First-principles data

* monoclinic zirconium dioxide, Al$_{\mathrm{Zr}}$-Al$_{\mathrm{Zr}}$ complex, charge -1, spin 1/2, about C1 symmetry, nucleus: Zr with 7 O at 2.09 to 2.25 Å, 4.0 Å from the atom with the most spin: HSE06 (remark: this charge is never the stable one; the isotropic part is numerically unsure by about 3 MHz; the isotropic part lacks core polarization) smallest-magnitude principal value of the ⁹¹Zr hyperfine tensor 0.16 MHz, A(⁹¹Zr) principal value (middle in magnitude) 0.35 MHz, largest-magnitude principal value of the ⁹¹Zr hyperfine tensor -1.91 MHz
* zircon-type ZrSiO$_4$, V$_{\mathrm{O}}$-V$_{\mathrm{Si}}$ complex, charge -1, spin 1/2, about C1 symmetry, nucleus: Zr with 8 O at 2.07 to 2.28 Å, 2.07 Å from the atom with the most spin: HSE06 (remark: this charge is never the stable one; the isotropic part is numerically unsure by about 3 MHz; the isotropic part lacks core polarization) smallest-magnitude principal value of the ⁹¹Zr hyperfine tensor -2.78 MHz, A(⁹¹Zr) principal value (middle in magnitude) 6.11 MHz, largest-magnitude principal value of the ⁹¹Zr hyperfine tensor 6.23 MHz